Calculated properties

Formula & Space group & Theory & Result \\
\hline
monoclinic VCrO4 & Cc & r²SCAN+U & D_calc 4.61 g/cm^3 \\
monoclinic InNa5S4 & P2_1 & r2SCAN meta-GGA & D_calc 2.49 g/cm^3; decomposition energy ΔEd (compound minus competing phases) 35 meV/atom; crystal binding energy relative to isolated atoms 3.15 eV/atom \\